r2SCAN predicts that Co₂ReTi in #225 has a net magnetic moment μ of 1.1 μB per atom. r2SCAN gives the (11-20) surface of Sm2Mg2NiCuBi4 in P3m1 (remark: on (11−20), next to Ni and Sm, at a higher saddle than the lowest, with the bond at 1.30 Å) a transition-state (TS) energy for H₂ splitting at the r2SCAN level of -0.32 eV. r²SCAN+rVV10 predicts that Bi3InS6 in P21/m has a computed smallest direct gap of 1.59 eV. r²SCAN+rVV10 gives Cl₈RbSc₈ in #166 a formation energy per atom of -1.7 eV atom⁻¹. r²SCAN+rVV10 gives La2YMgSiN5 in P-1 a net magnetic moment μ of 0.0 μB per atom. r²SCAN+rVV10 gives wurtzite gallium monoarsenide in #186 a G of 47 GPa and an elastic modulus of 117 GPa. When GaAs (F-43m) is measured, the Young's modulus is 117 GPa. When GaAs (phase not stated) is measured, the shear modulus is 46.6 GPa (isotropic average). HSE06 predicts that Gd7HfV7SiO32 in Cm has an average volume per atom of 13 Å^3/atom. r2SCAN predicts that a (111)-oriented surface of CoGa₂Ru in #225 has a workfunction of 4.6 eV.